First-principles data

Q: What does HSE with 25% exact exchange (33% in cubic BN) give for BAs, doped with 10^19.1 cm⁻³ Be, grown at 900 °C with anion share 0.5 (remark: an upper limit)?
A: The log₁₀(compensating charge density/cm⁻³) is 12.

Task: estimate the DFT-PBE result for F–Si–S–Si–PH2 dimers at +1% strain.
Answer: steric and strain contribution to the energy 0.44 eV per dimer

Task: estimate the DFT-PBEsol result for fourfold F beside Y in HfO2, 3.2 nm on 1.4 nm of SiO2.
Answer: EOT 2.12 nm

Task: estimate the r²SCAN+rVV10 result for monoclinic Ba2ZnCl6 (P2_1, no. 4).
Answer: calculated band-gap energy 5.49 eV

Task: estimate the DFT-r2SCAN result for orthorhombic LuCo2Tl (Pmma, no. 51).
Answer: net spin moment 0.00 Bohr magnetons per atom

Q: What does our DFT code (r²SCAN, Freysoldt) give for three-coordinated O vacancy next to Nb and Mg dopants in HfO2 (Δμ(O) = −2 eV)?
A: The thermal ionisation energy of the first trapped electron is 1.81 eV, the effective correlation energy U_eff is 0.527 eV and the BE is 1.66 eV.

Task: estimate the PET-MAD result for orthorhombic BaCaH4 (Pmc2_1, no. 26) (temperature: 800).
Answer: linear thermal expansivity α averaged over 300–800 K in MD with a foundation potential 33.3 ppm/°C

Task: estimate the DFT-HSE06 result for NaMgAs (P4/nmm).
Answer: calculated direct gap Eg^dir 1.83 eV

Q: What does r²SCAN+rVV10 give for yellow-phase CsSnI3?
A: The net spin moment is 0.00 Bohr magnetons per atom.

Q: What does DFT-r2SCAN give for monoclinic Cs6LaSc(AsO4)4 (Pm, no. 6)?
A: The net spin moment is 0.00 Bohr magnetons per atom.

Task: estimate the a fit to the RPA's screening (on r²SCAN's bands) result for orthorhombic InSbO4 (Cmmm, no. 65).
Answer: inverse screening length 1.43 Å⁻¹

Q: What does VASP (PBE+U) give for Pt(100)|MgO|NiO|MgO at +1.5% strain?
A: The work function is 3.43 eV, the ordering energy (ΔE_ord) is 66.3 meV and the work of separation is 0.693 J/m2.

Task: estimate the r²SCAN+rVV10 result for trigonal Li2SnF6 (P-31m, no. 162).
Answer: ρ_calc 4.35 g/cm3, decomposition energy ΔEd (compound minus competing phases) -83 meV per atom and cohesive energy per atom 4.34 eV/atom

Q: What does DFT-HSE06 give for orthorhombic BaAgSF (Cmme, no. 67)?
A: The calculated direct gap Eg^dir is 3.17 eV.

Q: What does rev-vdW-DF2 give for rhombohedral Sr2HI2 (R3m, no. 160)?
A: The ρ_calc is 3.87 g/cm3.

Q: What does r²SCAN (on a learned potential's structures, which DFT didn't relax again where its forces were small, with any size correction from that potential's own relaxations) give for tetragonal Cs3CaH5 (P4/mmm, no. 123) (ion: H, by: vacancy, directions: 1)?
A: The H vacancy migration barrier is 0.28 eV.

Task: estimate the DFT-r2SCAN result for CaW2Al4 (I4/mmm).
Answer: net spin moment 0.00 Bohr magnetons per atom

Q: What does HSE (25% exact exchange in Si, 33% in Ge) give for gallium-doped Ge–46% Si alloy grown at 750 °C with a dopant concentration of 10^19.6 cm⁻³?
A: The acceptor depth is 0.0289 eV.

Task: estimate the DFT-r2SCAN result for LiNbO3-type MgTiO3.
Answer: formation energy -3.22 eV/atom
Measurements on MgTiO3 (geikielite, rhombohedral, R-3) find a formation enthalpy of -1573 kJ/mol (298 K).

Task: estimate the DFT-r2SCAN result for Sr2PdAu (Fm-3m).
Answer: net spin moment 0.00 Bohr magnetons per atom

Q: What does DD-RSH-CAM with spin-orbit coupling give for rhombohedral Ca3Mg2Sb2Te2 (R-3m, no. 166)?
A: The calculated energy by which the lowest direct gap exceeds the band gap with the DD-RSH-CAM functional is 0.92 eV.

Q: What does DFT-r2SCAN give for the (11-20) facet of hexagonal Nb5Ga4 (P6_3/mcm, no. 193)?
A: The E_surf is 2.28 J/m2.

Q: What does r²SCAN+rVV10 give for tetragonal BaTa2O6 (P4/mmm, no. 123)?
A: The decomposition energy ΔEd (compound minus competing phases) is 59 meV per atom.

Q: What does r²SCAN+rVV10 give for the (0001) facet of hexagonal SrBe3O4 (P-62c, no. 190)?
A: The E_surf is 1.12 J/m2.